ωB97M(2)//PBE0-D3(BJ) run on gas-phase reaction Fe(iPr-amd)3 + H2O → Fe(OH)(iPr-amd)2 + HiPr-amd, iPr-amd: N,N'-diisopropylacetamidinato (remark: not checked against measurements; a ground state's spin is unsure) finished: ΔH_298K for the reaction = 19.3 kJ/mol
r²SCAN+rVV10//rev-vdW-DF2 run on RhAl (Pm-3m), (2 1 1) surface (remark: not checked against measurements) finished: surface formation energy = 2.57 J/m²
ωB97X-D3(BJ) run on gaseous SiO(OH)⁻, singlet, anion of: hydroxooxosilicon finished: q_Hirshfeld(Si) = -0.08 e, Hirshfeld charge q of the O atom bonded only to the central Si = -0.63 e, OH group charge (Hirshfeld) = -0.29 e
ωB97M-V//ωB97X-D3(BJ) run on reactant complex of the gas-phase reaction Ru(dmbd)(CO)2 + SiH3NHSiH3 → RuH(N(SiH3)2)(dmbd)(CO)2, singlet; second reactant: a molecular model of an imide bridge; surface modeled: silicon nitride; dmbd: 2,3-dimethylbutadiene (remark: not checked against measurements) finished: enthalpy change from the free reactants at 298 K = -116.7 kJ/mol
r²SCAN+rVV10//rev-vdW-DF2 run on the reaction Al(CH3)2Cl2* → Al(CH3)Cl2* + CH3* on Al-terminated γ-TiAl(110) (remark: the same calculation in rev-vdW-DF2 missed its lab check; no saddle was found on the path; the slab's lower magnetic state isn't used) finished: proposed-path barrier height above the adsorbed initial state = 0.34 eV
RPBE on rescaled rev-vdW-DF2 geometries run on inward diffusion of N at the Ir(111) surface, the most weakly bound atom of an adsorbed layer of 10.3 N atoms/nm² (6 per cell), with the others left on the surface, from its most stable site up to 2.15 Å deep to that 2.15 to 4.3 Å deep (remark: not checked against measurements) finished: overall electronic energy barrier (w/o ZPVE) = 1.98 eV
r²SCAN+rVV10 run on SiH3 on OH/H-terminated Si(100)-(2×1), one of each per dimer, with the OH groups all on one side of the dimer row, undissociated, 0.85 molecules/nm² (remark: not checked against measurements; at best metastable, as a reacted form is lower in r2SCAN+rVV10; a bond of the surface opens) finished: energy of adsorption, negative when adsorption is favorable = -0.84 eV
vdW-DF2 run on Br2/c-TaN(100), clean surface, distorted, coverage 0.65 per nm², reacted: split into 2 × Br (on Ta), 1 Br-Br bond opened (remark: the same calculation in r2SCAN+rVV10 missed its lab check; the clean slab has a lower form in this method; the thin slab distorts; the surface is metastable, as it has a lower form) finished: E_ads for reactive adsorption from the gas phase (negative if exothermic) = -4.85 eV